Computed values

- amorphous InGaZnO4 (cooled at 3 K/ps), O atom (bonded to 1 In, 1 Ga and 2 Zn; 2.96 Å from the defect) at an O vacancy holding one H (charge -1; as H on metal; the missing O was bonded to 2 Ga and 1 Zn; nearest metals Ga at 1.6 Å, Zn at 1.7 Å, Ga at 2.1 Å, Ga at 3.1 Å and Zn at 3.5 Å): HSE06 on r²SCAN geometries (remark: such values missed their lab check; a learned potential made the glass; it may ionize in a larger cell; metals trap two of the electrons, and in HSE06 such forms are almost never as stable as charge +1; the sign means little, as η is near 1) oxygen-17 quadrupolar coupling C_Q 2.16 MHz